DFT results

Crystal  Space group  Case  Theory  Result
C54 Si$_{2}$Ti(100) surface  -  3.6 Å thick  LDA  near-Fermi-level density of states (DOS, window half-width ≈ 0.2 eV) 0.656 states/eV per atom
Si$_{2}$V  -  (0001) film, ≈8-Å-thick layer  PBEsol  near-Fermi-level density of states (DOS, window half-width ≈ 0.2 eV) 0.670 states/eV per atom; spin polarization near E$_{F}$ -6.75 %; largest local magnetic moment (spin contribution) 0.937 Bohr magnetons
tetragonal As$_{2}$BaNi$_{2}$(101) surface  I4/mmm  3.8 Å thick  PBEsol  near-Fermi-level density of states (DOS, window half-width ≈ 0.2 eV) 0.431 states/eV per atom
hcp Li  P63/mmc  -  LDA  near-Fermi-level density of states (DOS, window half-width ≈ 0.2 eV) 0.496 states/eV per atom; mean magnitude of the group velocity on the Fermi surface 7.735 10⁵ m/s
L12 MnNi$_{3}$(111) surface  Pm$\bar{3}$m  6.1 Å thick  PBEsol  near-Fermi-level density of states (DOS, window half-width ≈ 0.2 eV) 1.288 states/eV per atom; spin polarization near E$_{F}$ -36.04 %; largest local magnetic moment (spin contribution) 3.419 Bohr magnetons
CoCuSi$_{2}$(010) surface  Pmn2$_{1}$  5.2 Å thick  PBEsol  near-Fermi-level density of states (DOS, window half-width ≈ 0.2 eV) 0.796 states/eV per atom
AlNi  -  (110) film, approximately 10 Å thick, with In on the outermost Al sites  RPBE  near-Fermi-level density of states (DOS, window half-width ≈ 0.2 eV) 0.581 states/eV per atom
NiSi$_{2}$Ti(001) surface  Pmmn  4.8 Å thick  PBEsol  near-Fermi-level density of states (DOS, window half-width ≈ 0.2 eV) 0.580 states/eV per atom
LaPd$_{2}$Zn(10$\bar{1}$0) surface  P6$_{3}$/mmc  7.6 Å thick  PBE  near-Fermi-level density of states (DOS, window half-width ≈ 0.2 eV) 0.559 states/eV per atom
C$_{2}$NbV(10$\bar{1}$0) surface  R$\bar{3}$m  3.6 Å thick  PBEsol  near-Fermi-level density of states (DOS, window half-width ≈ 0.2 eV) 0.570 states/eV per atom
Ba$_{2}$N(11$\bar{2}$0) surface  R$\bar{3}$m  6.0 Å thick  PBE  near-Fermi-level density of states (DOS, window half-width ≈ 0.2 eV) 0.588 states/eV per atom
NbTe$_{4}$W  Cm  -  LDA  near-Fermi-level density of states (DOS, window half-width ≈ 0.2 eV) 0.526 states/eV per atom